DFT results

crystal  symmetry  method  EFG V_zz (Sn) [×10²¹ V/m²]  asymmetry parameter η of the Sn EFG tensor  EFG V_zz (As) [×10²¹ V/m²]  asymmetry parameter η of the As EFG tensor  absolute value of the nuclear quadrupole coupling constant of arsenic [MHz]  highest As NQR frequency [MHz]
SnPd8As2  P-1, No. 2  r²SCAN  16.4  0.37  -5.74  0.07  43.1  21.6